When neutral hydrogen at an interstitial site (Hᵢ) in SrPdF₆ [R-3, no. 148] (32-atom simulation cell, with respect to the elemental phases) is calculated with SevenNet-0 (machine-learned potential), the formation energy E_f is -1.37 eV.
We ran vdW-DF-C09 on Na substituting for Sn in D019 Ti3Sn [P63/mmc] (1 in 6) and found that its near-Fermi-level density of states (DOS, window half-width ≈ 0.4 eV) is 1.214 states/eV per atom.
We ran DFT-HSE06 on As substituting for Si in Ba3SiI2 [Fddd] (1 in 4) and found that its theoretical largest energy gap near the Fermi level is 0.568 eV and its theoretical ε(lowest unoccupied) − ε(highest occupied) is 0.000 eV.
We ran WC on the (010) surface of SrTlO2Br [P21/m] (8.7 Å film) (remark: doubtful: it includes the strain energy of another functional's geometry) and found that its specific surface energy is 0.46 J/m^2.
When a (100) slab of NiSiSe (about 8 Å thick, with tellurium in place of the outermost selenium) is calculated with DFT-r2SCAN, the E_vac − E_CBM is 4.57 eV.
We ran mBEEF on a (110)-oriented surface of V₂Mo [I4/mmm, no. 139] (slab thickness = 8.5 Å) and found that its near-Fermi-level density of states (DOS, window half-width ≈ 0.2 eV) is 1.099 states/eV per atom.
We ran DFT-HSE06 on a (010) slab of AgCo₂NiF₈ (~10 Å thick, indexed on the ordered crystal's axes) (remark: not the ground state) and found that its theoretical E_g is 0.00 eV.
When gadolinium niobate [I4₁/a, no. 88] is calculated with PBEsol+SOC, the largest local magnetic moment (spin contribution) is 6.742 Bohr magnetons and the maximum absolute local orbital moment is 0.015 Bohr magnetons.
We ran HSE12 on In₃Al₂N₂P₃ [R3m, no. 160] and found that its theoretical E_g is 0.00 eV.
We ran HSEsol on MgMnP [P4/nmm, no. 129] and found that its net spin moment is 1.30 μ_B/atom.
We ran r²SCAN+rVV10 on Ca₂Au₄SO₇ [P1, no. 1] (dopant pair: middle) and found that its energy change ΔE on forming the pair from isolated defects is -0.106 eV.
When a substitutional tin impurity at the lithium site (Sn(Li)) in alpha-lithium oxide (site fraction 1/16) is calculated with DFT (LDA) (remark: doubtful: it includes the strain energy of another functional's geometry), the substitution energy E_sub is 5.95 eV.
When Sn substituting for Ge in LaZrGe [I4/mmm] (1 in 10) is calculated with DFT-HSE06 (remark: doubtful: it includes the strain energy of another functional's geometry), the substitution energy E_sub is 0.36 eV.
We ran SevenNet-0 (machine-learned potential) on MgCu₂GeS₃Se [Cm, no. 8] and found that its average volume per atom is 20.5 Å³ per atom.
When Fe2Co3Pt2 [C2/m] is calculated with DFT-PBEsol, the average nearest-neighbor distance around Pt (CN = 12) is 2.603 Å.
We ran DFT-r2SCAN on a neutral P vacancy (next to 2 B and 2 Ga) in GaB4P5 [Imm2] (30-atom cell, from the pure elements) and found that its formation energy E_f is 2.06 eV.
We ran PET-OMAD-S (machine-learned potential) on RbNbI₄Cl₂ [P-1, no. 2] and found that its average volume per atom is 35.3 Å³ per atom.
We ran DFT-PBEsol on a substitutional vanadium impurity at the titanium site in Ti₂NbMn₃ [P4/mmm, no. 123] (site fraction 1/8) and found that its near-Fermi-level density of states (DOS, window half-width ≈ 0.4 eV) is 0.877 states/eV per atom, its spin polarization near E_F is -15.55 %, its total magnetic moment per cell is 2.549 Bohr magnetons and its largest local magnetic moment (spin contribution) is 0.493 Bohr magnetons.
When a substitutional iodine impurity at the tellurium site (I(Te)) in Nb₃Te₂ [I4/mmm, no. 139] (site fraction 1/10) is calculated with DFT (LDA), the near-Fermi-level density of states (DOS, window half-width ≈ 0.4 eV) is 0.582 states/eV per atom.
When titanium trialuminide [I4/mmm, no. 139] is calculated with MS1, the near-Fermi-level density of states (DOS, window half-width ≈ 0.4 eV) is 0.366 states/eV per atom.
We ran DFT-r2SCAN on a substitutional tungsten impurity at the molybdenum site (W(Mo)) in Mo₃Se₄ [R-3, no. 148] (site fraction 1/12) and found that its substitution energy E_sub is 0.46 eV.
When a neutral zinc antisite on the gold site (Zn(Au)) (site 2 of 6) in SrAu₁₀Zn₂ [P-1, no. 2] (26-atom simulation cell, with respect to the elemental phases) is calculated with DFT-r2SCAN, the formation energy E_f is -0.47 eV.
When a substitutional germanium impurity at the sulfur site (Ge(S)) in platinum(II) sulfide [P4₂/m, no. 84] (site fraction 1/16) is calculated with DFT-PBEsol, the substitution energy E_sub is 1.65 eV.
We ran DFT-PBEsol on TiWCu [P4/nmm] and found that its bulk modulus is 198 GPa.